Simulation summary

## elemental ruthenium (Ru) (space group P6_3/mmc, #194), W on Ru's site at the I2 stacking fault on (0001)
r2SCAN results
remark: this method missed its lab check
change in the fault energy per 1% of sites (estimated for a dilute random solution): -5.2 mJ/m²